DFT results

According to r2SCAN molecular dynamics, the F recoil in aluminum fluoride (α-AlF3 structure, bonded to 2 Al, 176-atom cell at 0 K, kicked about 3° off [0001], 54° from pointing at a bonded neighbour, on a line that passes 0.8 Å from the F atom 4.1 Å ahead, one trajectory after a recoil of 15.7 eV) has a PKA kinetic energy at t = 31.26 fs of 1.88 eV, a PKA kinetic energy at t = 46.49 fs of 0.27 eV, a PKA kinetic energy at t = 69.68 fs of 0.36 eV, a PKA kinetic energy at t = 103.62 fs of 0.65 eV and a PKA kinetic energy at t = 152.16 fs of 0.54 eV.

According to r2SCAN molecular dynamics, the Hf recoil in hafnium oxide (monoclinic baddeleyite structure, axes a < b < c, β = 99°, bonded to 7 O, 192-atom cell at 0 K, kicked about 3° off [-100], 46° from pointing at a bonded neighbour, on a line that passes 0.9 Å from the O atom 3.4 Å ahead, one trajectory after a recoil of 46.9 eV) has a PKA kinetic energy at t = 92.2 fs of 1.11 eV, a PKA kinetic energy at t = 137.99 fs of 0.16 eV, a PKA kinetic energy at t = 206.23 fs of 0.19 eV, a PKA kinetic energy at t = 311.58 fs of 0.23 eV, a PKA kinetic energy at t = 463.56 fs of 0.44 eV and a PKA kinetic energy at t = 694.85 fs of 0.07 eV.

At the r2SCAN molecular dynamics level, the Ga recoil in ordered In0.5Ga0.5As (CuAu-ordered zinc blende structure, bonded to 4 As, 144-atom cell at 0 K, kicked about 3° off [001], 55° from pointing at a bonded neighbour, on a line that passes 1.9 Å from the As atom 4.6 Å ahead, one trajectory after a recoil of 14.3 eV) shows a PKA kinetic energy at t = 58.21 fs of 7.58 eV, a PKA kinetic energy at t = 88.92 fs of 1.42 eV, a PKA kinetic energy at t = 128.84 fs of 0.04 eV, a PKA kinetic energy at t = 198.32 fs of 0.05 eV, a PKA kinetic energy at t = 295.82 fs of 0.74 eV and a PKA kinetic energy at t = 434.85 fs of 0.06 eV.

At the r2SCAN molecular dynamics level, the W recoil in tungsten disulfide (2H polytype, bonded to 6 S, 150-atom cell at 0 K, at r2SCAN+rVV10's lattice, kicked along [-1 0.73 0.27 -0.02], 55° from pointing at a bonded neighbour, on a line that passes 0.8 Å from the W atom 3.1 Å ahead, one trajectory after a recoil of 51.4 eV) shows a PKA kinetic energy at t = 1058.75 fs of 0.13 eV and a PKA kinetic energy at t = 1586.44 fs of 0.60 eV.

According to r2SCAN molecular dynamics, a recoiling O atom in Si2N2O (sinoite structure, axes c < b < a, bonded to 2 Si, 200-atom cell at 0 K, kicked about 3° off the line of one of its bonds, towards that neighbour, 3° from pointing at a bonded neighbour, 84° from the c axis, on a line that passes 0.1 Å from the Si atom 1.6 Å ahead, one trajectory after a recoil of 51.4 eV) (remark: the pseudopotentials are a few % off in the closest collision) has a PKA kinetic energy at t = 2.72 fs of 26.15 eV, a PKA kinetic energy at t = 3.69 fs of 6.27 eV, a PKA kinetic energy at t = 5.53 fs of 2.83 eV, a PKA kinetic energy at t = 8.25 fs of 6.69 eV, a PKA kinetic energy at t = 12.44 fs of 8.52 eV and a PKA kinetic energy at t = 18.46 fs of 4.62 eV.

According to r2SCAN molecular dynamics, the As recoil in aluminum arsenide in F-43m (bonded to 4 Al, 144-atom cell at 0 K, kicked about 3° off [111], 68° from pointing at a bonded neighbour, on a line that passes 2.1 Å from the Al atom 4.2 Å ahead, one trajectory after a recoil of 14.3 eV) has a PKA kinetic energy at t = 6.73 fs of 13.67 eV, a PKA kinetic energy at t = 8.63 fs of 13.37 eV, a PKA kinetic energy at t = 12.48 fs of 12.73 eV, a PKA kinetic energy at t = 18.46 fs of 11.75 eV, a PKA kinetic energy at t = 26.83 fs of 10.22 eV and a PKA kinetic energy at t = 41.07 fs of 6.54 eV.

At the r2SCAN molecular dynamics level, the N recoil in gallium nitride in P6_3mc (wurtzite structure, bonded to 4 Ga, 192-atom cell at 0 K, kicked along [0.11 0.08 -0.19 -1], 10° from pointing at a bonded neighbour, on a line that passes 0.3 Å from the Ga atom 1.9 Å ahead, one trajectory after a recoil of 32.6 eV) shows a PKA kinetic energy at t = 26.51 fs of 5.35 eV, a PKA kinetic energy at t = 39.06 fs of 3.21 eV, a PKA kinetic energy at t = 59.01 fs of 1.72 eV, a PKA kinetic energy at t = 88.12 fs of 0.66 eV, a PKA kinetic energy at t = 129.72 fs of 1.04 eV and a PKA kinetic energy at t = 196.61 fs of 0.65 eV.

According to r2SCAN molecular dynamics, the W recoil in tungsten diselenide (2H polytype, bonded to 6 Se, 150-atom cell at 0 K, at r2SCAN+rVV10's lattice, kicked along [1 -0.71 -0.29 -0.73], 24° from pointing at a bonded neighbour, on a line that passes 1.0 Å from the Se atom 2.3 Å ahead, one trajectory after a recoil of 27.1 eV) has a PKA kinetic energy at t = 9.45 fs of 23.78 eV, a PKA kinetic energy at t = 14.04 fs of 19.69 eV, a PKA kinetic energy at t = 19.18 fs of 14.14 eV, a PKA kinetic energy at t = 27.89 fs of 7.84 eV, a PKA kinetic energy at t = 43.15 fs of 5.44 eV and a PKA kinetic energy at t = 63.25 fs of 5.22 eV.

At the r2SCAN molecular dynamics level, the Sb recoil in antimony telluride (tetradymite structure, bonded to 6 Te, 140-atom cell at 0 K, at r2SCAN+rVV10's lattice, kicked along [-0.38 -0.62 1 0.15], 31° from pointing at a bonded neighbour, on a line that passes 1.5 Å from the Te atom 2.6 Å ahead, one trajectory after a recoil of 7.57 eV) shows a PKA kinetic energy at t = 8.04 fs of 7.38 eV, a PKA kinetic energy at t = 11.33 fs of 7.17 eV, a PKA kinetic energy at t = 18.08 fs of 6.45 eV, a PKA kinetic energy at t = 25.28 fs of 5.21 eV, a PKA kinetic energy at t = 38.17 fs of 2.82 eV and a PKA kinetic energy at t = 55.1 fs of 1.53 eV.